Crystal; Symmetry; Method; Volume [Å³/atom]
cubic CRh₃Sc; Pm3̄m, cubic; r²SCAN; 13.5
monoclinic Ba₄In₃Rh₂; C2/m, monoclinic; r²SCAN; 33.4
cubic AgCaGaMg; F4̄3m, cubic; r²SCAN; 21.2
orthorhombic K₃S₂TaTe₂; Fmm2, orthorhombic; r²SCAN+rVV10; 33.9